Computed values

BiCo2Ti in Fm-3m, cubic / r2SCAN / lowest optical phonon at the zone centre (negative if imaginary) -96.50 cm⁻¹
TiMo5N6 in P-3m1, trigonal / SevenNet-l3i5 (machine-learned potential) / lowest optical phonon at the zone centre (negative if imaginary) -159.8 cm⁻¹
ordered Ge0.5Si2.5N4 in Pm, monoclinic, ε_biax = -3.6% in the (100) plane, all other strains zero / PBEsol / lowest optical phonon at the zone centre (negative if imaginary) 126.0 cm⁻¹ / mean electronic relative permittivity 4.346 / long-wavelength refractive index (mean over directions) 2.085
SiGe in P3m1, +1% biaxial strain in the (0001) plane / GFN1-xTB (tight binding) / lowest optical phonon at the zone centre (negative if imaginary) 50.13 cm⁻¹